DFT results

Compound	Space group	System	Functional	Remark	Result
RuNiGaAl	Pmmm	Sn substituting for Al, dopant: Sn, 12.5%	r²SCAN+rVV10	-	DOS within ~0.4 eV of EF 0.341 states/eV per atom
CaLa2ZrO6 (11-20)	R-3	t_film = 6.0 Å	DFT-HSE06	-	calculated electronic band gap 4.55 eV
Ba2Mg4Sn3Sb	P-4m2	Ge substituting for Sb, 1 in 4	BEEF-vdW	doubtful: it includes the strain energy of another functional's geometry	energy of substitution 0.44 eV
Mn5Co	Cmmm	-	MEAM (force field)	without LO-TO splitting	highest-frequency Γ mode without LO–TO splitting 212 cm-1
RuRh2Pd (110)	P4/mmm	t_film = 5.7 Å	DFT-r2SCAN	-	mean nearest-neighbour (NN) spacing 2.616 Å; extent of the slab's atomic coordinates along the surface normal 3.873 Å; shortest interatomic distance d_min 2.570 Å
Rh5PtNi2	I4/mmm	-	DFT-HSE06	-	largest on-site spin moment 1.306 μB
ZnSiO3	Ibam	Sn substituting for Si, 1/12 substitution	DFT-PBEsol	-	calculated largest Eg near the Fermi energy 2.994 eV; calculated energy gap between occupied and unoccupied states 2.994 eV
Sr2Ag6In	P-3m1	-	DFT-PBEsol	-	cell volume per atom 22.3 A^3/atom
BiSeBr	P3m1	2D sheet, layer count 1	TPSS	-	me* 0.22 m_e
Mn3FeB4	Pm	Cu substituting for Fe, 1/4 substitution	DFT-PBEsol	-	DOS within ~0.4 eV of EF 0.552 states/eV per atom; degree of spin polarisation around EF -8.36 %; total spin magnetic moment of the cell 24.26 μB; largest on-site spin moment 1.799 μB
CoPd2Ni4	R3m	(11-20) surface, 5.1 Å film	DFT-r2SCAN	-	E_surf 1.98 J m⁻²
V2Mo13 (100)	P-1	t_film = 10.2 Å	r²SCAN+SOC	doubtful: it includes the strain energy of another functional's geometry	E_surf 3.37 J m⁻²
NbCoP (100)	Pnma	t_film = 12.1 Å	DFT-HSE06	doubtful: it includes the strain energy of another functional's geometry	E_surf 2.94 J m⁻²
ScZrZn2 (010)	Cmcm	t_film = 9.3 Å	DFT-PBEsol	-	workfunction 4.00 eV
Cd3Se2Te	Fdd2	-	r²SCAN+rVV10	-	calculated largest Eg near the Fermi energy 0.938 eV; calculated energy gap between occupied and unoccupied states 0.938 eV
NaP (001)	P212121	t_film = 10.0 Å	DFT-HSE06	-	calculated min. direct gap 1.679 eV